Computed values

a-Al₂O₃ with F coverage of 7.2 nm⁻², surface Al atom (bonded to F and 3 O, and to C of the adsorbate; 1.5 Å below the adsorbate-free surface's top heavy atom) beside intact adsorbed GaMe3, θ = 0.90 nm⁻²; HSE06 ΔSCF on r²SCAN+rVV10 geometries (remark: its lab check passed, but had no case like this; one small patch, and a learned potential made the glass; the surface is metastable, as it has a lower form; at best metastable, as a reacted form is lower; a bond of the surface opens); core-level Al 2p3/2 binding-energy shift (relative to the substrate's own line) 0.73 eV